{"formula": "Ge(110):H (1 H per top Ge)", "case": "etch step (*Ge)(*GeH)Ge(OH)2 + HF(g) → (*Ge)GeF(OH)2 + *GeH2 (HF breaking the Ge-Ge chain bond; once the site has reacted with 1 H2O), 1.36 nm² supercell", "xc": "transition-state theory on RPBE//r²SCAN+rVV10", "remark": "r2SCAN+rVV10 missed its lab check on barriers; a higher saddle may lie on the way", "log10 of the rate of crossing the barrier in s⁻¹ (from the gas at 1 Torr, per free site, 25 °C)": -21.4, "log10 of the rate of crossing the barrier in s⁻¹ (from the gas at 1 Torr, per free site, 250 °C)": -11.0, "log10 of the rate of crossing the barrier in s⁻¹ (from the gas at 1 Torr, per free site, 600 °C)": -5.4, "log10 of the rate constant of crossing the barrier in s⁻¹ (from the adsorbed state, 25 °C)": -15.9, "log10 of the rate constant of crossing the barrier in s⁻¹ (from the adsorbed state, 250 °C)": -3.7}
{"formula": "SiO₂(101) (α-cristobalite, 4.9 single silanols/nm²)", "case": "reaction O-SiH2(NEt2)* + N2H4 → O-SiH2(NHNH2)* + HNEt2 (co-reactant's ligand exchange; following O-H* + SiH2(NEt2)2 → O-SiH2(NEt2)* + HNEt2; the grafted Si is bonded to one O of the surface), 1.63 nm² surface cell", "xc": "transition-state theory on HSE06-D3(BJ)//r²SCAN+rVV10 with a CCSD(T) cluster correction", "remark": "r2SCAN+rVV10 missed its lab check on barriers; a higher saddle may lie on the way; the products lie above the transition state", "log10 of the rate of crossing the barrier in s⁻¹ (from the gas at 1 Torr, per free site, 100 °C)": -1.4, "log10 of the rate of crossing the barrier in s⁻¹ (from the gas at 1 Torr, per free site, 200 °C)": -1.2, "log10 of the rate of crossing the barrier in s⁻¹ (from the gas at 1 Torr, per free site, 300 °C)": -1.0, "log10 of the rate of crossing the barrier in s⁻¹ (from the gas at 1 Torr, per free site, 400 °C)": -0.9, "log10 of the rate constant of crossing the barrier in s⁻¹ (from the adsorbed state, 100 °C)": -0.3, "log10 of the rate constant of crossing the barrier in s⁻¹ (from the adsorbed state, 200 °C)": 2.1}
{"formula": "bare (100) surface of Si₀.₅Ge₀.₅, p(2×2) reconstructed with tilted dimers", "case": "etch step PF3(g) → F (on 1 Si) + PF2 (on 1 Ge) (PF3 breaking its P-F bond), 1.22 nm² supercell", "xc": "transition-state theory on rev-vdW-DF2//r²SCAN+rVV10", "remark": "not checked against measurements; a higher saddle may lie on the way; one random arrangement of the alloy", "log10 of the rate of crossing the barrier in s⁻¹ (from the gas at 1 Torr, per free site, 25 °C)": 4.1, "log10 of the rate of crossing the barrier in s⁻¹ (from the gas at 1 Torr, per free site, 250 °C)": 3.0, "log10 of the rate of crossing the barrier in s⁻¹ (from the gas at 1 Torr, per free site, 600 °C)": 2.6, "log10 of the rate constant of crossing the barrier in s⁻¹ (from the adsorbed state, 25 °C)": 5.9, "log10 of the rate constant of crossing the barrier in s⁻¹ (from the adsorbed state, 250 °C)": 8.9, "log10 of the rate constant of crossing the barrier in s⁻¹ (from the adsorbed state, 600 °C)": 10.6}
{"formula": "fluorinated wz-ZnO(101̄0), 11.9 F nm⁻²", "case": "ligand transfer F* + MoO2Cl2 → Cl* + MoO2FCl, which hands Cl to a top Zn atom (originally bonded to 4 F and 1 O), surface unit cell of 1.34 nm²", "xc": "transition-state theory on rev-vdW-DF2//r²SCAN+rVV10", "remark": "r2SCAN+rVV10 missed its lab check on barriers; a lower path may exist; other bonds change too; the surface is metastable, as it has a lower form", "log10 of the rate of crossing the barrier in s⁻¹ (from the gas at 1 Torr, per free site, 150 °C)": 1.9, "log10 of the rate of crossing the barrier in s⁻¹ (from the gas at 1 Torr, per free site, 250 °C)": 1.5, "log10 of the rate of crossing the barrier in s⁻¹ (from the gas at 1 Torr, per free site, 350 °C)": 1.4, "log10 of the rate constant of crossing the barrier in s⁻¹ (from the adsorbed state, 150 °C)": 8.0, "log10 of the rate constant of crossing the barrier in s⁻¹ (from the adsorbed state, 250 °C)": 9.0, "log10 of the rate constant of crossing the barrier in s⁻¹ (from the adsorbed state, 350 °C)": 9.7}